DFT results

Co5 Zr1 (space group P6/mmm) by r²SCAN → mean atomic volume 12.9 Å³ per atom
Cd2Hg4S3Se3 (space group P3m1), +1.2% biaxial strain in the (0001) plane by r²SCAN → mean atomic volume 28.0 Å³ per atom
Cu1 Pd1 Ti4 (space group P4/mmm) by BLYP → mean atomic volume 16.5 Å³ per atom
Mo1 Nb1 Se6 W1 (space group Cm), under 3 GPa by rVV10 → N(E) within ~0.2 eV of EF 0.429 states/eV per atom
Ag2 Cu2 Eu1 Ge4 Na1 (space group C222) by r²SCAN → net magnetic moment μ 0.68 μB per atom
Sn1 Ti3 (space group Cmcm), -4.5% (001) biaxial strain, out-of-plane dimension fixed by vdW-DF-cx → N(E) within ~0.2 eV of EF 0.871 states/eV per atom, E_strained − E_unstrained 73.47 meV atom⁻¹, mean biaxial stress (tension positive) -16.62 GPa
TaS2 (space group Pa-3) by r2SCAN+rVV10 (remark: doubtful: it includes the strain energy of another functional's geometry) → total energy with respect to the R-3m structure 403.3 meV atom⁻¹
Hf5 Se8 Zr1 (space group P1), under uniaxial strain of -0.5% in the [001] direction by PET-MAD-S 1.6 (machine-learned potential) → mean atomic volume 22.0 Å³ per atom